DFT results

[r²SCAN+U+rVV10] orthorhombic Cl6MgMn2 (space group Pnnm, #58): mean atomic volume = 21.9 Å^3/atom